Simulation summary

* ZrO2:Ca (Pca2₁, 3.12% cation-site substitution, 1.56% of O sites vacant for charge balance), (111) film at +2% biaxial strain, one quasi-random Zr31CaO63 cell, uniform polarization reversal with the polar and spacer layers swapping roles: r2SCAN (remark: not checked against measurements) barrier height for polarization switching 26.0 meV per formula unit, energy of the switched state relative to the initial state, with the dopant sites unchanged 10.9 meV per formula unit, switched charge density along c divided by two (Ps) 41.7 μC cm⁻²
* wurtzite GaN containing 41.7 at.% scandium relative to total cations, (0001) film at +3% biaxial strain, one quasi-random Ga28Sc20N48 cell, uniform polarization reversal through the layered hexagonal structure: r2SCAN (remark: not checked against measurements) barrier height for polarization switching 127.9 meV per formula unit, energy of the switched state relative to the initial state, with the dopant sites unchanged -1.2 meV per formula unit